| formula | symmetry | functional | lightness (L*) | redness (a*) | CIELAB b* | CIE 1976 a,b chroma |
|---|---|---|---|---|---|---|
| La₆P₃Se₂S | C2/m | r2SCAN+rVV10 | 53 | -10 | -11 | 15 |
| MnAu₃Zn₂ | P4/mmm | r²SCAN | 84 | 4 | 6 | 7 |
| SrMgGe₃ | Cmcm | r²SCAN | 70 | 0.00 | -7 | 7 |
| UIrB₃ | P6₃/mmc | r²SCAN | 77 | 0.00 | 1 | 1 |